When the isolated neutral F–Fe diatomic system (lowest electronic state found, head-on collision, by centre-of-mass energy) is calculated with scalar-relativistic PBE0 (remark: not checked against measurements), the r_min(E = 1 eV) is 1.306 angstrom, the r_min(E = 3 eV) is 1.259 angstrom, the r_min(E = 10 eV) is 1.151 angstrom, the r_min(E = 30 eV) is 0.989 angstrom, the r_min(E = 100 eV) is 0.756 angstrom and the r_min(E = 300 eV) is 0.564 angstrom.
When the F_O defect in melt-quenched amorphous InGaZnO4 (quench rate: 270 K/ps) (at an O site originally bonded to Zn at 1.87 Å, Zn at 1.98 Å, In at 2.08 Å, In at 2.22 Å) is calculated with DD-PBE0 (remark: a learned potential made the glass; not checked against measurements; one site in one model), the ΔE for filling V_O with ½F2 (q = 0 → +1, E_F = E_CBM, negative if favorable) is -3.88 eV and the ΔE for filling V_O with ½F2 (q = +2 → +1, E_F = E_CBM, negative if favorable) is -5.43 eV.
We ran rev-vdW-DF2//r²SCAN+rVV10 on the reaction AsH3 → AsH2* + H* on bare Ge(100), with buckled dimers (p(2×2)) (1.28 nm² cell) (remark: not checked against measurements) and found that its ΔE_rxn (separated reactants → adsorbed products) is -1.22 eV.
We ran ωB97X-D3(BJ) on the post-reaction complex for the gas-phase ligand metathesis InF3 + Si2H6 → InHF2 + SiH3SiH2F (singlet) and found that its r_Si–F (bond formed during the reaction) is 1.68 angstrom and its MBO of the Si–F bond that forms in the reaction is 0.82.
We ran PBE0-D3(BJ)/SMD//B3LYP-D4 on Si–O bond rupture in the Si(NH2)2(OH)-OSiH3 cluster model of silicon oxynitride on acid hydrolysis by H3O⁺ in aqueous medium (3 further explicit waters, etchant at 1 mol/L, associative path) (remark: this method missed its lab check; in ωB97M-V/SMD it lies below a neighboring minimum, so is no barrier from that side) and found that its Gibbs free energy of the second transition state (H transfer) relative to the separated reactants at 25 °C is -13.4 kJ/mol.
When the gas-phase dissociation Ga(NH2)2 → Ga(NH2) + NH2 is calculated with r²SCAN-D4//ωB97X-D3(BJ) (remark: not checked against measurements), the BDE at 0 K is 1.67 eV.
When anatase TiO2 with 1 Al for Ti and 1 F for O in 16 formula units (lowest arrangement found, stress-free, space group Pm, the ideal anatase cell's axes a ≤ b, single domain at 0 K and fixed strain) is calculated with r²SCAN+rVV10 with PBEsol's Born charges and ε∞ (remark: this method missed its lab check), the average total (electronic + ionic) dielectric constant is 41.9, the ε_a(0) is 49.8, the static ε_r along b is 50.9 and the static dielectric constant along c is 24.9.
When fluorine substituting for oxygen complexed with a vacancy on the oxygen sublattice in low quartz (SiO2) (charge 0, spin 1/2, about C1 symmetry, nucleus: O with 2 Si at 1.62 to 1.65 Å, 1.65 Å from the atom with the most spin, the higher in isotropic coupling's size of 2 such) is calculated with PBEsol on HSE06 geometries, the ¹⁷O isotropic hyperfine coupling constant is -8.86 MHz, the ¹⁷O anisotropic HFCC A_aniso (A∥ = A_iso + 2A_aniso) is -9.14 MHz, the ¹⁷O C_Q is -5.05 MHz and the spin density integrated over the atom's Voronoi cell is 0.057 electrons.
When a C atom (bonded to 3 H and N; one of 2 alike) of intact adsorbed 1,3-dimethylimidazol-2-ylidene on Si(100)-(2×1), with one Cl on each dimer atom (coverage 0.85 per nm²) is calculated with HSE06 ΔSCF on r²SCAN+rVV10 geometries (remark: a bond of the surface opens), the C 1s BE (vs. E_vac of the adsorbate-free surface, one-point calibration to experiment) is 291.43 eV.
When gaseous HfH(iPr)2 (name: hydridodiisopropylhafnium) is calculated with ωB97M-V//ωB97X-D3(BJ) (remark: not checked against measurements), the adiabatic electron affinity (AEA) is 0.39 eV.
When 4-atom Al nucleus on a substrate-free MoS2 monolayer with one S vacancy for every 16 top S sites (unreacted with the surface) is calculated with RPA@PBEsol//r²SCAN+rVV10 (remark: the flat form isn't level; not checked against measurements; its convergence wasn't tested), the energy of the heaped or upright form less the flat-lying form is -0.33 eV.
We ran r²SCAN-D4//ωB97X-D3(BJ) on the gas-phase dissociative ionization e⁻ + SiH3(OSiMe3) → SiH2(OSiMe3)⁺ + H + 2 e⁻ (remark: not checked against measurements) and found that its reaction threshold energy from thermochemistry at 0 K is 10.56 eV.